Calculated properties

HSE06-D3(BJ)//r²SCAN+rVV10 run on amorphous HfO2 with 6.7 OH/nm², reaction O-[C2H6ClSi]* + HfCl4 → O-HfCl3* + [C2H6ClSi]Cl at a full inhibitor layer of dichlorodimethylsilane (bound by SiMe2Cl2 + H* → SiC2H6Cl* + HCl; 3.3 per nm²), less one molecule per cell,, A = 1.19 nm² per cell (remark: not checked against measurements; an unconfirmed saddle; one patch of a glass that a learned potential made) finished: apparent barrier (transition state vs. separated reactants) = 0.56 eV, activation barrier from the adsorbed state = 1.89 eV